{"formula": "gas-phase reaction InEt3 → InHEt2 + C2H4", "xc": "ωB97M(2)//PBE0-D3(BJ)", "remark": "not checked against measurements", "enthalpy of activation, ΔH‡, at T = 298 K for one step [kJ/mol]": 142.1}
{"formula": "In-Ga-Zn oxide (amorphous, 3:1:1 metal atomic ratio)", "case": "O vacancy (charge +1; the missing O was bonded to 3 In and 1 Zn; nearest metals In at 2.1 Å, In at 2.3 Å, Zn at 2.6 Å, In at 2.7 Å and Zn at 2.9 Å)", "xc": "HSE06 on r2SCAN geometries", "remark": "not checked against measurements; a learned potential made the glass; it may ionize in a larger cell; this form is never the stable one in HSE06", "standard deviation σ of the entire In, Ga and H hyperfine pattern in ESR [mT]": 207.3, "standard deviation of the full EPR spectrum due to In, Ga and H hyperfine splittings excluding the largest-contributing nucleus [mT]": 127.8, "effective fraction of the ~170-atom cell over which the spin is delocalised (participation ratio)": 0.115}
{"formula": "β-ZrF4(100)", "case": "reaction Zr* + F* + Hacac(g) → Zr(acac)* + HF(g) at a top Zr atom (originally bonded to 6 F), 1.54 nm² cell", "xc": "HSE06-D3(BJ)//r2SCAN+rVV10", "remark": "not checked against measurements", "energy change on ligand uptake [eV]": -1.10}
{"formula": "vacuum-separated Hf₀.₅Zr₀.₅O₂ (110) slab containing 6 cation planes and constructed from the tetragonal structure (space group P42/nmc)", "case": "Miller indices referred to a 3.6 × 3.6 × 5.2 Å cell, alternating Hf and Zr planes, 3 H₂O adsorbed per 26 Å² cell on each surface", "xc": "r2SCAN+rVV10", "remark": "not checked against measurements; some molecules are loosely bound and turn easily; sensitive to the arrangement of H; the k-mesh can miss a band edge", "surface ionization potential on the side where the vacuum level lies higher [eV]": 6.23, "ionisation energy on the lower-vacuum-level side [eV]": 5.92, "electron affinity of the surface with the higher vacuum level [eV]": 1.41, "E_vac − E_CBM on the side where the vacuum level is lower [eV]": 1.09, "theoretical Eg (counting any surface states) [eV]": 4.83}
{"formula": "SiHF_ads → SiF_ads + H_ads on silicon-terminated tetragonal WSi₂(112)", "xc": "rev-vdW-DF2", "remark": "the barrier may be too low, as DFT didn't follow the whole path", "d(Si–H) at the transition state for the bond being cleaved [Å]": 1.99, "abs(ν_imag) at the TS, rigid slab [cm-1]": 368, "Bader charge on the adsorbate in the transition state (net) [e]": -0.32, "E_ZPE(TS) − E_ZPE(IS) [eV]": -0.05}
{"formula": "aqueous conversion of [Hg(C2H3O2)(H2O)3]⁺ (roughly trigonal bipyramidal, singlet, ligand bound by 2 carboxyl O) to [Hg(C2H3O2)(H2O)4]⁺ (square pyramidal, singlet, ligand bound by 1 carboxyl O)", "case": "balanced by liquid water; ligand, in any protonation state: acetate", "xc": "ωB97M-V/SMD//B3LYP-D4 with no outer waters", "remark": "not checked against measurements", "ΔG°(25 °C) [kJ/mol]": 7.1}
{"formula": "gas-phase dissociative electron attachment e⁻ + MeCHO → HCO + CH3⁻", "case": "parent molecule: acetaldehyde", "xc": "r2SCAN-D4//ωB97X-D3(BJ)", "remark": "not checked against measurements", "reaction threshold energy from thermochemistry at 0 K [eV]": 3.46}
{"formula": "IGZO (ZnInGaO₄)", "sg": "R3m", "case": "lead atom occupying a gallium lattice site", "xc": "hybrid DFT (HSE06)", "remark": "a lower state may be missing; a further charge may be stable; this method missed its lab check", "maximum stable charge state [e]": 1, "minimum stable charge state [e]": -1}
{"formula": "Si adatom layer on the (321) face of molybdenum", "case": "1.11 nm² of surface per periodic cell", "xc": "RPBE//rev-vdW-DF2", "average formation energy per adsorbate with respect to SiH₄ and H₂ gases, 13.5 adsorbates/nm² [eV]": -0.81, "average formation energy per adsorbate with respect to SiH₄ and H₂ gases, 16.2 adsorbates/nm² [eV]": -0.67}
{"formula": "Si-O scission by HF₂⁻(aq) in Si(OH)₃-OGa(OH)₂(H₂O) (Ga silicate cluster)", "case": "3 extra explicit H2O, [etchant] = 1 M, associative pathway", "xc": "r2SCAN-D4/SMD//B3LYP-D4", "remark": "this method missed its lab check; the metal has fewer neighbors than in many solids, so may react far more easily than its film; the metal may hold too few waters; forms with a further bridge, which can be much lower, were left out", "ΔG‡(25 °C, largest rise from reactants or any earlier minimum) [kJ/mol]": 44.4, "base-10 logarithm of the per-bond Eyring rate in s⁻¹ at 25 °C and an etchant concentration of 1 mol L⁻¹": 5.0}
{"formula": "Ge(111):H (1 H per top Ge)", "case": "etch step (*Ge)3GeF + HF(g) + H2O(g) → (*Ge)2GeF2 + *GeH + H2O(g) (HF breaking the Ge-Ge back bond, with H2O as the proton's relay), computational cell spanning 1.25 nm² in the surface plane", "xc": "HSE06-D3(BJ)//r2SCAN+rVV10 with a ωB97M-V cluster correction", "remark": "not checked against measurements", "total binding energy of the two coadsorbed reactants relative to the free molecules and surface (negative if bound) [eV]": -0.87, "E_rxn (non-interacting products minus non-interacting reactants) [eV]": 0.33, "relative energy of the adsorbed product state (separated reactants = 0) [eV]": 0.04, "energy required to desorb the volatile reaction product [eV]": 0.28}
{"formula": "aqueous acid attack by H₃O⁺ on cluster-modeled low-k organosilicate (Si(CH₃)₃-OSiH₃) with hydrolytic Si-O bond rupture", "case": "1 M etchant, 3 more waters treated explicitly, associative channel, distinct from the lowest-lying path found", "xc": "r2SCAN-D4/SMD//B3LYP-D4", "remark": "this method missed its lab check; probably too high, as the hydronium must stay beside the bond", "ΔG‡(25 °C, largest rise from reactants or any earlier minimum) [kJ/mol]": 105.6}
{"formula": "one additional H atom incorporated in an amorphous Ta₃₆Si₁₄N₅₀ matrix", "case": "lowest-energy site, averaged over cells", "xc": "DFT (r2SCAN)", "remark": "a learned potential made the glass", "distance from H to the nearest host atom [Å]": 1.77, "coordination number of H": 2}
{"formula": "diamond cubic elemental silicon", "case": "boron–cobalt complex (B_Si–Coᵢ), charge 0, spin 1, about C3v symmetry, nucleus: Co with 1 B at 2.17 Å and 9 Si at 2.44 to 2.79 Å, part of the defect and with the most spin", "xc": "DD-PBE0 on HSE06 geometries", "remark": "transition-metal guests' couplings missed their lab check; the orbital term is left out, and may be large", "one-third of the trace of the ⁵⁹Co hyperfine tensor [MHz]": -113, "⁵⁹Co anisotropic HFCC T (A∥ = a_iso + 2T) [MHz]": 6.42}
{"formula": "solid Sn(C5H4NSe)2(Me)2 (C5H4NSe has SMILES [Se-]c1ccccn1)", "case": "molecular crystal, space group Pna21, 8 formula units per primitive cell", "xc": "r2SCAN-D4//rev-vdW-DF2", "remark": "the same calculation in rev-vdW-DF2 missed its lab check on differences between like compounds", "vibrationless sublimation energy Δ_subE at 0 K [kJ/mol]": 122.3, "molar enthalpy of sublimation at T = 298 K, taken as the electronic sublimation energy minus 2RT [kJ/mol]": 117.3, "dispersion component (D4) of the static energy of sublimation [kJ/mol]": 77.3}
{"formula": "tetragonal (P42/nmc) ZrO2 with La on 6.25% of the cation sites and F on 3.12% of the anion sites", "case": "stress-free, one quasi-random Zr30La2O62F2 cell", "xc": "r2SCAN+rVV10", "remark": "not checked against measurements", "shortest pseudocubic lattice parameter [Å]": 5.120, "intermediate pseudocubic lattice constant [Å]": 5.138, "pseudocubic long-axis length [Å]": 5.235}
{"formula": "beta-Si3N4", "sg": "P63/m", "case": "O on N's site, charge +1, C3h symmetry, atom: the defect's O, with 3 Si as neighbours", "xc": "RPBE at r2SCAN's lattice", "highest local vibrational mode (LVM) frequency with only this atom allowed to move [cm-1]": 605}
{"formula": "gas-phase dissociative electron attachment e⁻ + IrMeF2 → IrMeF + F⁻", "xc": "r2SCAN-D4//ωB97X-D3(BJ)", "remark": "not checked against measurements; a ground state's spin is unsure", "reaction threshold energy from thermochemistry at 0 K [eV]": 1.50}
{"formula": "methylated amorphous SiO₂ with 2.8 Si-CH₃/nm² and 1.4 OH/nm² (model of SiOCH)", "case": "reaction HCOOH → CH2O2(CH3)* (in which the surface's Si-C bond parts, with what it took from the surface in brackets), cell footprint 1.45 nm²", "xc": "r2SCAN+rVV10", "remark": "one patch of a glass that a learned potential made; the slab may have a lower form", "transition-state Bader charge of the reacting Si atom [e]": 3.28, "transition-state Bader charge of the reacting O atom [e]": -1.39}
{"formula": "perovskite SrTiO3 with 3 Ba for Sr in 4 formula units", "case": "lowest arrangement found, (111) film at -2% biaxial strain, space group Pm, pseudocubic axes a ≤ b ≤ c, single domain at 0 K and fixed strain", "xc": "DFT (PBEsol)", "remark": "the same calculation in r2SCAN+rVV10 missed its lab check; functionals disagree on how polar it is; for one orientation of the dopants; seems to include a switch that may be irreversible; the cell is polar, so this may be a frozen ferroelectric's response; r2SCAN+rVV10 missed a lab check of how strain shifts anatase's soft mode; omits the quantum motion that keeps real SrTiO3 non-polar", "electric-field-induced polarisation at 1 MV/cm along the softer of the two film-normal directions [μC cm⁻²]": 59.97, "dielectric energy storage density under 1 MV/cm perpendicular to the film for the softer field sign [J/cm³]": 2.42}
{"formula": "Al(CH₃)₂ClI_ads → Al(CH₃)₂Cl_ads + I_ads on aluminum-terminated Al₃Ti(110)", "xc": "r2SCAN+rVV10//rev-vdW-DF2", "remark": "the same calculation in rev-vdW-DF2 missed its lab check", "activation energy (Ea) relative to the adsorbed reactant state [eV]": 0.52}
{"formula": "reactant complex of the gas-phase protolysis Cu(acac)2 + HCl → Cu(acac)Cl + Hacac", "case": "doublet; Hacac: acetylacetone (enol), acac: acetylacetonate", "xc": "ωB97M-V//ωB97X-D3(BJ)", "remark": "not checked against measurements", "ΔH(298 K) relative to separated reactants [kJ/mol]": -32.4}
{"formula": "gas-phase dissociation ZnH(tBu) → ZnH + tBu", "xc": "ωB97M-V//ωB97X-D3(BJ)", "remark": "not checked against measurements", "bond dissociation energy (BDE) at 0 K [eV]": 2.52}
{"formula": "dissociation step *NH₂NH → *NH₂ + *NH on the (111) facet of Ir", "xc": "harmonic transition-state theory on optB88-vdW//rev-vdW-DF2", "remark": "the same calculation in rev-vdW-DF2 missed its lab check on barriers", "lg(k_fwd/s⁻¹) at 200 °C": 8.1, "lg(k_fwd/s⁻¹) at 300 °C": 9.1, "lg(k_fwd/s⁻¹) at 400 °C": 9.8, "log10 kb (s⁻¹ per site, unit coverages) at 300 °C": -1.0}
{"formula": "cubic yttrium sesquioxide", "sg": "Ia3̄", "case": "native oxygen interstitial, charge -2, atom: O with 4 Y at 2.22 Å and 6 O at 2.63 to 2.68 Å, part of the defect", "xc": "r2SCAN ΔSCF", "remark": "such values missed their lab check", "ΔEB(O 1s) relative to the perfect crystal [eV]": -1.46, "initial-state contribution to the O 1s core-level shift relative to the perfect crystal [eV]": -1.54, "final-state relaxation contribution to the O 1s BE shift from the perfect-lattice value [eV]": 0.08}
{"formula": "TiO₂ in the rutile structure", "case": "(100) film strained 50% of the way to the lattice of SnO2, space group Pnn2, the ideal rutile cell's axes", "xc": "r2SCAN+rVV10", "remark": "not checked against measurements; the cell is polar, so this may be a frozen ferroelectric's response; undoped rutile TiO2 comes out much too soft", "ionic polarisation (point-charge model, formal valences) [μC cm⁻²]": 31.3}
{"formula": "phosphosilicate glass with one P to eight Si (modelled as Si32P4O74)", "case": "reaction P-O + HF → P-F + H-O of one molecule with one P-O bond, at one 1.55 Å bond picked as typical, with the attacked P bonded to 4 O, and the leaving O to 1 P and 1 Si at an angle of 147° to the bond, with the molecule beside it, before it reacts", "xc": "r2SCAN+rVV10", "remark": "the glass is a bond-switching model", "Bader charge on the attacked P atom [e]": 3.80, "q_Bader(leaving O) [e]": -1.59, "net Bader charge on the reacting molecule's F [e]": -0.82, "Bader effective charge of the H atom that undergoes transfer [e]": 0.74}
{"formula": "cleavage of hydrogen from surface-bound C₂H₅, with C₂H₄ and H both staying adsorbed, on C54-TiSi₂(111) terminated by silicon", "xc": "optB88-vdW//rev-vdW-DF2", "remark": "the same calculation in rev-vdW-DF2 missed its lab check", "activation energy (Ea) relative to the adsorbed reactant state [eV]": 1.39}
{"formula": "an adlayer of CHC on Al/Rh-terminated RhAl(110)", "case": "1.01 nm² cell", "xc": "optB88-vdW//rev-vdW-DF2", "remark": "not checked against measurements; the surface itself rearranges; at best metastable in rev-vdW-DF2", "average formation energy per adsorbate with respect to CH₄ and H₂ gases, 10.9 adsorbates/nm² [eV]": 4.19}
{"formula": "near-interface Ga dangling bond with three N back-bonds at Al₂SiO₅/GaN(0001)", "case": "d = 0.8 Å into GaN, interface 1: Ga-polar GaN(0001)/Al₂SiO₅", "xc": "DFT (r2SCAN)", "remark": "one site in one model; the same calculation in HSE06 failed its lab check on Si and SiC", "thermodynamic charge transition level ε(+1/0) referenced to the GaN valence band maximum [eV]": 2.23}
{"formula": "Ga-Zn-O in the amorphous phase (Ga:Zn at. ratio 1:1)", "case": "Ga atom (bonded to 5 O; 2.35 Å from the defect) at interstitial H (charge +1; as a hydroxyl; nearest metals Ga at 2.3 Å, Zn at 2.3 Å, Ga at 2.4 Å, Ga at 2.6 Å and Zn at 2.8 Å)", "xc": "LAK on r2SCAN geometries", "remark": "such values missed their lab check; a learned potential made the glass", "⁷¹Ga quadrupole coupling C_Q (eQV_zz/h) [MHz]": 11.4}
{"formula": "Cl at the Rh(111)/α-quartz SiO₂(0001) coincidence interface with O-terminated SiO₂", "case": "one impurity atom per 0.81 nm², near-coincidence match of 13:4 surface cells, in-plane rotation 13.9°, misfit accommodated by straining SiO₂ -1.5% and -1.5%", "xc": "DFT (r2SCAN)", "remark": "not checked against measurements; an idealized interface, with no sites tried inside the SiO2; a lower, rearranged form isn't counted; the host has moments that may be an artifact; the fracture surfaces are metastable; the bare oxygen-rich face may have a lower form", "ΔE_seg^s, bulk Rh substitutional site → Rh fracture surface (negative if segregation is favored) [eV]": -6.39}